| formula | space group | case | theory | remark | result |
|---|---|---|---|---|---|
| calcium aluminum gallium silicide (CaAl2GaSi) | I4mm, tetragonal | lattice parameters set to BaAl2GaSi values | HSE | - | min. optical phonon freq. at Γ (imag. as negative) 94.70 cm-1 |
| ZnMgCs2STe2 | Cm, monoclinic | - | LDA | - | atomic volume 33.1 Å³ per atom |
| AlGaMgSe2Te2 | C2, monoclinic | - | PET-MAD-S 1.6 (machine-learned potential) | - | formation energy from the elements -0.85 eV atom⁻¹ |
| K3RbGe2As4 | Cm | -2% uniaxial strain along [100] | r²SCAN | - | a 14.96 Å; length of lattice vector b 6.584 Å; cell length c 7.117 Å; D_calc 3.433 g/cc; nearest-neighbor distance averaged over all atoms 2.841 Å; shortest Rb–X distance (X in the first shell) 3.457 Å |
| intermetallic Nb4Ta3Mo2 | P-3m1, trigonal | - | GGA-PBEsol | - | ρ(300 K) 15.6 micro-ohm cm |
| Sr2Ag3 | Immm | - | GGA-PBEsol | - | compression modulus 45 GPa |
| SrInAlGe2 | P3m1 | - | HISS | - | density of states N(E) averaged over approximately EF ± 0.2 eV 0.035 states/eV per atom |
| TaW2Nb | F-43m | - | LAK | doubtful | ⟨vF⟩ 6.177 10⁵ m/s |